{"compound": "Ca2GeAs2", "space_group": "Cmc21", "method": "r2SCAN", "calculated minimum vertical gap between the valence and conduction bands [eV]": 0.73}
{"compound": "rhombohedral Ca3La4O9", "space_group": "#146", "method": "HSE06", "calculated minimum vertical gap between the valence and conduction bands [eV]": 4.92, "calculated E_g^SOC [eV]": 4.89}
{"compound": "GdBiOSe2", "space_group": "P4/nmm", "method": "HSE06", "calculated minimum vertical gap between the valence and conduction bands [eV]": 1.02}
{"compound": "triclinic LiFe2I2Br6", "space_group": "#2", "method": "HSE06", "calculated minimum vertical gap between the valence and conduction bands [eV]": 1.49, "calculated E_g^SOC [eV]": 1.03}